First-principles data

crystal	symmetry	case	measured	method	remark	result
Zn₂HgS₂Te	Imm2	substitutional Ag on the Hg site (Ag_Hg), on 1 of 5 sublattice sites	-	r²SCAN	-	calculated widest gap near the Fermi level 0.386 eV; calculated gap between filled and empty levels 0.000 eV
BaLaAl2O6	Fm-3m	neutral La vacancy, 40-atom cell	-	HSE	-	density of states within about 0.4 eV of the Fermi level 0.653 states/eV per atom
Sr2MgAu	-	(110) film, about 8 Å thick (on the ordered crystal's own axes)	-	GGA-PBEsol	-	work function 2.66 eV
Ag2HgSnS2Te2	C2	In substituting for Hg, 1 in 4	-	MACE-MPA-0 (machine-learned potential)	-	substitution energy -0.68 eV
Mn₃Ni intermetallic	I4/mmm	(100) surface, 3.5 Å thick film	-	PBEsol+SOC	-	work function 3.82 eV
P₂S₃ (diphosphorus trisulfide)	Pnma	-	P2S3 (phase not stated): formation enthalpy -19.2 kcal/mol, or -0.167 eV/atom (relative to white phosphorus)	PET-OMAD-S (machine-learned potential)	doubtful: it includes the strain energy of another functional's geometry	energy of formation -0.10 eV per atom
Ca₂Co₃O₈ (calcium cobalt oxide)	C2/m	-	-	GGA-PBEsol	-	net moment 0.23 μB per atom
PtTe2	P63mc	sheet, 4 layers	-	r2SCAN+rVV10	-	density of states within about 0.2 eV of the Fermi level 0.280 states/eV per atom
RuCuAl₃ intermetallic	I4mm	-	-	GGA-PBEsol	-	lowest optical phonon at the zone centre (negative if imaginary) 139.7 cm⁻¹
Nb6Si3S3Te2Se	P31m	-	-	DFT-LDA	doubtful: it includes the strain energy of another functional's geometry	energy of formation -0.62 eV per atom
PdNi₃ intermetallic	C2/m	(010) surface, 3.9 Å thick film	-	r²SCAN	-	net moment 0.72 μB per atom
ordered Sn₀.₅Ge₀.₅(100) surface	P2₁	12.6 Å film with H-terminated surfaces	-	SOGGA	-	calculated smallest direct gap 0.603 eV